{"formula": "VCu2Zn", "sg": "P4/nmm", "xc": "r²SCAN", "density [g/cm³]": 8.04, "energy above competing phases [meV/atom]": 21, "cohesive energy [eV/atom]": 3.53, "states at Fermi level [per eV per atom]": 0.42}
{"formula": "Al4O5", "sg": "P2_1/c", "case": "non-spin-polarized", "xc": "r²SCAN", "density [g/cm³]": 3.53, "cohesive energy [eV/atom]": 6.18, "states at Fermi level [per eV per atom]": 0.018}
{"formula": "CuZrSbO5", "sg": "Pc", "xc": "r2SCAN+rVV10", "density [g/cm³]": 6.45, "energy above competing phases [meV/atom]": 58, "cohesive energy [eV/atom]": 5.56}
{"formula": "BaV2Se4", "sg": "I422", "xc": "r²SCAN", "density [g/cm³]": 4.45, "cohesive energy [eV/atom]": 4.34, "states at Fermi level [per eV per atom]": 0.258}